DFT results

rock-salt calcium monotelluride, ε_biax = +1.5% in the (110) plane | r2SCAN | calculated density 4.183 g/cm³ | average nearest-neighbour interatomic distance 3.204 Å | shortest Te–X distance (X in the first shell) 3.204 Å | maximum first-shell Te–neighbour separation r_max 3.243 Å | strain along the (110) plane normal -0.924 % [expt.: unstrained CaTe (B1, Fm-3m): density 4.33 g/cm³]